According to ωB97M(2)//PBE0-D3(BJ), the gas-phase reaction NiMe2(cod) → NiMe(cod) + Me (cod: 1,5-cyclooctadiene) (remark: far from the other functionals) has a ΔH_diss(298 K) of the bond of 264.3 kJ/mol.

At the r²SCAN-D4//PBE0-D3(BJ) level, the gas-phase reaction BiMe2(OH) → BiMe2 + OH (remark: not checked against measurements) shows a ΔH_diss(298 K) of the bond of 299.7 kJ/mol.

At the CCSD(T)//PBE0-D3(BJ) level, the gas-phase reaction CuI2 → CuI + I (remark: spin-orbit coupling is treated only roughly; a large T1 diagnostic; the program warned about an electronic state) shows a ΔH_diss(298 K) of the bond of 141.8 kJ/mol.

According to r²SCAN-D4//PBE0-D3(BJ), the gas-phase reaction Rh(dmap)3 → Rh(dmap)2 + dmap (dmap: 1-dimethylamino-2-propoxo) (remark: not checked against measurements) has a ΔH_diss(298 K) of the bond of 176.3 kJ/mol.

According to r²SCAN-D4//PBE0-D3(BJ), the gas-phase reaction ScCl2(OtBu) → ScCl2 + OtBu (remark: not checked against measurements) has a ΔH_diss(298 K) of the bond of 483.5 kJ/mol.

At the ωB97M-V//PBE0-D3(BJ) level, the gas-phase reaction Si(OMe)3(dmp) → Si(OMe)3 + dmp (dmp: 3-dimethylaminopropyl) (remark: not checked against measurements) shows a ΔH_diss(298 K) of the bond of 405.8 kJ/mol, a reaction Gibbs free energy at 298 K and 1 bar of 339 kJ/mol, a reaction Gibbs free energy at 500 K and 1 bar of 293 kJ/mol and a reaction Gibbs free energy at 700 K and 1 bar of 247 kJ/mol.

According to CCSD(T)//PBE0-D3(BJ), the gas-phase reaction AsH2(NEt2) → AsH2 + NEt2 (remark: not checked against measurements) has a ΔH_diss(298 K) of the bond of 221.5 kJ/mol.

According to ωB97M-V//PBE0-D3(BJ), the gas-phase reaction IrCp(CO)(NCMe) → IrCp(CO) + MeCN (NCMe: acetonitrile) (remark: not checked against measurements; a ground state's spin is unsure) has a ΔH_diss(298 K) of the bond of 146.7 kJ/mol, a reaction Gibbs free energy at 298 K and 1 bar of 101 kJ/mol, a reaction Gibbs free energy at 500 K and 1 bar of 67 kJ/mol and a reaction Gibbs free energy at 700 K and 1 bar of 35 kJ/mol.